Calculated properties

Task: estimate the r2SCANh result for O₁₂P₂SSn₂ in Cc, #9.
Answer: net moment 0.00 μB/atom